| compound | case | functional | remark | share of the conduction band edge on Ce [%] | spin splitting of the conduction band edge (minority minus majority) [eV] |
|---|---|---|---|---|---|
| Zn2SnO4 (P4122) with 12.5% of the Zn sites occupied by Ce (3.1×10²¹ cm⁻³) | uncharged dopants in a regular array, each next to 4 oxygen atoms, r2SCAN lattice as before doping, SOC ignored | TASK on r2SCAN geometries | not checked against measurements | 2.3 | 0.033 |